DFT results

formula  system  theory  initial length of the Si–Ge bond to the surface [Å]  mean Si-Cl bond length within the group (before the kick) [Å]  pre-recoil total Bader charge of the fragment [e]
slab of Si0.5Ge0.5(100)-(2×1) with each dimer atom capped by a single H and HCl subsequently added at an areal density of 2.4 nm⁻²  recoil ejection of SiCl3 from the surface, center-of-mass impulse on SiCl3 along the outward normal, with its Si atom 1.08 Å below the highest atom and 1 Si-Ge bond to the substrate, cell area 1.22 nm², T = 0 K  r²SCAN  2.36  2.05  -0.08